First-principles data

Formula & Symmetry & System & Functional & Remark & Formation energy [eV] \\
\hline
Hf3SnSe2S6 & - & V_S^{0} (next to 2 Hf and 1 Sn) in a sheet, 36 atoms per supercell, pure elements as reference & DFT (PBEsol) & - & 1.48 \\
TaW2N3 & P-6m2 & V_Ta^{0}, 24 atoms per supercell, pure elements as reference & LAK & doubtful: it includes the strain energy of another functional's geometry & -0.66 \\